Computed values

gas-phase dissociative electron attachment e⁻ + BH2(iPr) → BH2⁻ + iPr
functional: PBE0-D3(BJ)//ωB97X-D3(BJ)
remark: not checked against measurements; a ground state's spin is unsure
minimum energy thermochemically required for the reaction at 0 K: 3.62 eV

gas-phase dissociative ionization e⁻ + InHEt2 → InHEt + C2H5⁺ + 2 e⁻
functional: r²SCAN-D4//ωB97X-D3(BJ)
remark: not checked against measurements
minimum energy thermochemically required for the reaction at 0 K: 10.44 eV